diamond cubic Si (Fd-3m), Au on Si's site next to Ge on Si's site, charge +1, spin 1, about Cs symmetry, nucleus: Si with 4 Si at 2.35 to 2.36 Å, 5.94 Å from the atom with the most spin, mean of 4 alike by r2SCAN on HSE06 geometries (remark: the ground state is unsure; the isotropic part lacks core polarization) -> isotropic ²⁹Si hyperfine parameter A<sub>iso</sub> -10.4 MHz, anisotropic part b of the silicon-29 hyperfine interaction (where A∥ = a + 2b) -2.30 MHz
4H-silicon carbide, complex of Si on the C site and vanadium incorporated on the Si sublattice, 4H polytype, charge +2, spin 1/2, on the hexagonal site of C and the hexagonal site of Si, about Cs symmetry, nucleus: Si with 3 C at 1.77 to 1.92 Å and 1 V at 2.17 Å, 2.17 Å from the atom with the most spin, mean of 3 alike by DFT-HSE06 (remark: the isotropic part lacks core polarization) -> isotropic ²⁹Si hyperfine parameter A<sub>iso</sub> 43.8 MHz, anisotropic part b of the silicon-29 hyperfine interaction (where A∥ = a + 2b) 4.22 MHz